Simulation summary

According to r2SCAN+rVV10, the reaction O-SiMe3* + InMe3 → O-InMe2* + SiMe4 (inhibitor's displacement; following O-H* + SiMe3(NMe2) → O-SiMe3* + HNMe2; the grafted Si is bonded to one O of the surface) on α-cristobalite SiO2(101) with 4.9 single silanols per nm² (1.63 nm² cell) has a q_Bader of the reacting O atom at the TS of -1.67 e, a q_Bader of the reacting Si atom at the TS of 2.92 e, a q_Bader of the reacting In atom at the TS of 1.31 e and a q_Bader of the reacting C atom at the TS of -0.59 e.